| Compound | System | Functional | Remark | Indium-115 isotropic HFC constant [MHz] | Anisotropic ¹¹⁵In hyperfine interaction constant b (A∥ = a + 2b) [MHz] |
|---|---|---|---|---|---|
| c-In2O3 | Br_O defect, charge +2, spin 1/2, about C1 symmetry, nucleus: In with 4 O at 2.05 to 2.13 Å and 1 Br at 2.48 Å, 2.54 Å from the atom with the most spin | HSE06 | the isotropic part lacks core polarization | -16.0 | -2.25 |